* monoclinic NaAgH2S2 (Pm): r²SCAN formation enthalpy -0.47 eV per atom
* HfNb3C2P2 (P3m1): AM05 formation enthalpy -0.94 eV per atom
* trigonal In6N4PAs (P3m1), (0001) plane strained biaxially by -1%: GGA-PBEsol calculated energy gap 0.00 eV
* orthorhombic CdHgSeTe (Pmm2), (010) plane strained biaxially by +3%: Stillinger-Weber (force field) volume per atom 31.7 Å3/atom
* cubic Rh4Ni3PtGe4 (P-43m), external pressure of 6 GPa: GGA-PBEsol D(E) averaged from about 0.4 eV below to about 0.4 eV above EF 0.439 states/eV per atom
* tetragonal Ta2MoGa2 (P4/mbm): WC (remark: doubtful: it includes the strain energy of another functional's geometry) formation enthalpy -0.20 eV per atom
* tetragonal LuHf2NbO8 (I-4m2): BLYP reciprocal of the direction-averaged inverse hole effective mass 3.522 m₀
* BaVS3 (Cmc21): HSE magnetization M 0.20 μ_B/atom
* trigonal NaLiAuF6 (P-31c): SevenNet-l3i5 (machine-learned potential) elastic stiffness constant C44 15.71 GPa, Voigt-Reuss-Hill Poisson ratio ν_VRH 0.315, longitudinal acoustic velocity (polycrystalline average) 3.332 km s⁻¹, speed of sound (shear waves, polycrystal) 1.733 km s⁻¹, elastic Debye temperature θD 240.6 K
* cubic TaNb3B4 (Pm-3m), uniaxial [110] strain of +1.6%: SG4 D(E) averaged from about 0.2 eV below to about 0.2 eV above EF 0.218 states/eV per atom, elastic strain energy 3.379 meV atom⁻¹, uniaxial stress (+ tensile, − compressive) 5.675 GPa
* rhombohedral BiVCl6 (R-3), uniaxial [0001] strain of -2%: BEEF-vdW volume per atom 26.4 Å3/atom
* orthorhombic BaCu2Bi4 (Cmmm): r²SCAN+D3(BJ) (remark: doubtful) D(E) averaged from about 0.2 eV below to about 0.2 eV above EF 0.407 states/eV per atom
* rhombohedral Mg3Sc2O6 (R3m): HSE theoretical density 3.215 g/cc, mean NN distance 1.982 Å, cell length a 3.350 Å, lattice constant c 41.26 Å, d_avg (Sc site to first-shell neighbours) 2.097 Å
* orthorhombic CoGaAl2 (Cmcm), (010) plane strained biaxially by -1%: r²SCAN+rVV10 volume per atom 13.5 Å3/atom
* tetragonal WPd8 (I4/mmm), constrained to the WRu8 lattice: r²SCAN mean NN distance 2.651 Å, average Pd-site bond length (12 nearest neighbors) 2.698 Å
* orthorhombic In3Ga5Sb5As3 (Pmm2): HSE calculated Eg^dir 0.336 eV